## SiO2 (amorphous, dried, strained and exposed Si, free OH: 1.4/nm²), intact adsorbed SiMe3(NEt2), coverage 0.69 per nm²
r2SCAN on r2SCAN+rVV10 geometries results
remark: one small patch, and a learned potential made the glass; the surface is metastable, as it has a lower form
adsorbate-induced VL shift vs. the surface before adsorption: -1.24 eV